| Formula | Space group | Case | Method | Remark | Result |
|---|---|---|---|---|---|
| TaVSi2As2 | P4mm | neutral As-on-Si antisite, 24-atom cell, from the pure elements | r2SCAN meta-GGA | - | formation energy 0.80 eV |
| calcium tungsten oxide CaWO$_{4}$ | P2/c | neutral W vacancy, periodic cell with 24 atoms | HSE06 hybrid DFT | - | mean outward shift of the defect site's first shell of neighbours -0.308 Å; largest shift of a host atom 1.203 Å |
| AsHfPTi | P$\bar{3}$m1 | (11$\bar{2}$0)-oriented surface, thickness t = 9.0 Å | HSE06 hybrid DFT | - | calculated band gap 0.00 eV |
| Ca$_{6}$O$_{2}$SiSn | I4/mmm | - | MACE-MPA-0 (machine-learned potential) | doubtful: the cell and its end members may not have kept one structure | energy of mixing from Ca3SiO and Ca3SnO in the Pnma structure 1.809 meV/atom |
| Bi2Se3 | R-3c | (0001) surface, 13.0 Å film | r2SCAN meta-GGA | - | surface energy 0.29 J/m² |
| Ge$_{5}$Ni$_{4}$Pt$_{4}$Si$_{3}$ | Cm | neutral Ge vacancy (site 3 of 4), periodic cell with 32 atoms | mBEEF | - | density of states within about 0.4 eV of the Fermi level 0.322 states/eV per atom |
| scandium hafnium boride Sc$_{2}$HfB$_{6}$ | P6/mmm | neutral Sc vacancy, periodic cell with 27 atoms | AM05 | - | density of states within about 0.4 eV of the Fermi level 0.242 states/eV per atom |
| TaRh4Al5 | P4/mmm | - | MS-B86bl | - | density of states within about 0.4 eV of the Fermi level 0.311 states/eV per atom |
| YNi2In | P63/mmc | - | DFT-LDA | doubtful: it includes the strain energy of another functional's geometry | formation energy -0.41 eV per atom |
| Ca3Au4 | R-3 | Zn substituting for Au (site 1 of 3), 1 in 16 | HSE06 hybrid DFT | - | substitution energy 0.98 eV |
| manganese tantalum sulfide MnTa$_{2}$S$_{6}$ | C2/m | - | DFT-LDA | doubtful: it includes the strain energy of another functional's geometry | formation energy -0.99 eV per atom |
| CSc$_{3}$Si | Pm$\bar{3}$m | Ni substituting for Si, 1 in every 7 substituted | r2SCAN meta-GGA | - | density of states within about 0.4 eV of the Fermi level 0.371 states/eV per atom |
| Mg2La3Ga9 | C2/m | neutral Ga vacancy (12-fold site), 28-atom cell | r2SCAN meta-GGA | - | mean outward shift of the defect site's first shell of neighbours 0.003 Å; largest shift of a host atom 0.059 Å |
| Ga$_{4}$S$_{3}$Se | P$\bar{6}$m2 | Pb substituting for Ga (site 4 of 4), 1 in every 24 substituted | rVV10 | - | calculated widest gap near the Fermi level 0.588 eV; calculated gap between filled and empty levels 0.000 eV |
| O$_{3}$SiZn | Ibam | Mn substituting for Si, 1 in every 8 substituted | AM05 | doubtful: it includes the strain energy of another functional's geometry | substitution energy 4.19 eV |
| HfS2 | R-3m | sheet, 2 layers | r2SCAN+D3(BJ) | - | cleavage energy 0.34 J/m² |
| intermetallic NbW$_{3}$ | Fm$\bar{3}$m | (110)-oriented surface, thickness t = 4.5 Å | HSE06 hybrid DFT | doubtful: it includes the strain energy of another functional's geometry | surface energy 3.33 J/m² |
| Ti3Te | Pm-3n | neutral Te vacancy, 32-atom cell | HSE06 hybrid DFT | - | density of states within about 0.4 eV of the Fermi level 0.973 states/eV per atom |
| barium calcium zinc phosphide BaCaZnP$_{2}$ | Cmc2$_{1}$ | (100)-oriented surface, thickness t = 8.3 Å | PET-OMat-S (machine-learned potential) | - | surface energy 0.76 J/m² |
| Ga4Al3Sb7 | P1 | neutral Al vacancy (site 1 of 2), 28-atom cell | HSE06 hybrid DFT | - | calculated widest gap near the Fermi level 0.844 eV; calculated gap between filled and empty levels 0.000 eV |
| K2AgAuTe2 | P-6m2 | - | DFT (PBEsol) | - | volume 30.8 Å³ per atom |
| intermetallic Zr$_{5}$RuFe$_{4}$ | P4/mmm | (110)-oriented surface, thickness t = 6.7 Å | HSE06 hybrid DFT | - | density of states within about 0.2 eV of the Fermi level 0.442 states/eV per atom; spin polarisation near the Fermi level -16.21 %; largest spin moment on one atom 2.785 μB |
| intermetallic Nb$_{5}$Ru | P4/mmm | - | HSE06 hybrid DFT | - | density of states within about 0.4 eV of the Fermi level 0.668 states/eV per atom |
| intermetallic Au$_{8}$Cu$_{4}$Bi | C2/m | neutral Au vacancy (site 2 of 4), periodic cell with 26 atoms | SG4 | - | density of states within about 0.4 eV of the Fermi level 0.368 states/eV per atom |